Calculated properties

A (312)-oriented surface of tetragonal Ag3 La20 Li1 S32 [#82] was studied in r²SCAN, where its surface energy equals 0.64 J/m2.
Within r²SCAN, the (010) surface of HfTi3Si2 [Fmm2] is found to have a surface energy of 2.63 J/m2.
Within r²SCAN, a (21-1)-oriented surface of monoclinic Pd1 Si24 Ta11 [#5] is found to have a surface energy of 1.92 J/m2.
The (111) surface of Cu4HfTe4 [P-43m] was studied in r2SCAN+rVV10 (remark: may be polar), where its surface energy equals 0.56 J/m2.
A (13-1)-oriented surface of monoclinic Cu2 Ge1 S1 Se2 [#9] was studied in r²SCAN, where its surface energy equals 0.42 J/m2.
Within r2SCAN+rVV10, a (001)-oriented surface of monoclinic As1 Bi3 Te3 [#11] is found to have a surface energy of 0.26 J/m2.
Within r²SCAN, a (100)-oriented surface of tetragonal Ag1 Pd2 Pr2 [#127] is found to have a surface energy of 1.06 J/m2.
Within RPBE, a (001)-oriented surface of monoclinic B4 Ce2 Ni5 [#12] (spin-restricted) is found to have a surface energy of 1.27 J/m2.
Within r2SCAN+rVV10, a (113)-oriented surface of orthorhombic Cu2 Hg1 Se2 Si1 Te2 [#42] is found to have a surface energy of 0.48 J/m2.
Within r²SCAN, the (100) surface of BaCu2O2 [I41/amd] (remark: may be polar) is found to have a surface energy of 0.86 J/m2.
The (112) surface of CePt3B [P4mm] was studied in r²SCAN, where its surface energy equals 1.42 J/m2.
The (0001) surface of Hf2AlC MAX phase [P63/mmc] was studied in r²SCAN, where its surface energy equals 2.07 J/m2.
Within r²SCAN, a (221)-oriented surface of monoclinic Cu2 S3 Se1 Si1 Zn1 [#8] is found to have a surface energy of 0.55 J/m2.
Within r2SCAN+rVV10, the (011) surface of Nd3ZnO [Cmcm] is found to have a surface energy of 1.19 J/m2.
The (001) surface of YRhGa3Ge [I4mm] was studied in r²SCAN, where its surface energy equals 0.89 J/m2.
A (1-20)-oriented surface of triclinic Ga3 N3 O1 Zn1 [#1] was studied in r2SCAN+rVV10, where its surface energy equals 1.77 J/m2.
Within r²SCAN, a (0001)-oriented surface of hexagonal Cr1 Ru3 [#194] is found to have a surface energy of 2.45 J/m2.
A (101)-oriented surface of monoclinic Ag4 Ba3 Sr1 [#6] was studied in r²SCAN, where its surface energy equals 0.48 J/m2.
Within r²SCAN, the (111) surface of In5Sn [Cmmm] (remark: perhaps lowered by a distortion) is found to have a surface energy of 0.30 J/m2.
Within r²SCAN, a (001)-oriented surface of tetragonal Cr1 Nd1 O4 Sr1 [#107] (remark: may be polar) is found to have a surface energy of 1.25 J/m2.
A (302)-oriented surface of orthorhombic Ba1 Nd2 S4 [#62] was studied in r²SCAN, where its surface energy equals 0.72 J/m2.
Within r2SCAN+rVV10, a (100)-oriented surface of monoclinic O6 Si2 Ti1 [#15] is found to have a surface energy of 0.94 J/m2.
Within r²SCAN, a (103)-oriented surface of tetragonal Ba3 In4 La1 [#123] is found to have a surface energy of 0.60 J/m2.
Within r2SCAN+D4, the (010) surface of Sb4Te3Se3 [Cm] (remark: perhaps lowered by a distortion) is found to have a surface energy of 0.36 J/m2.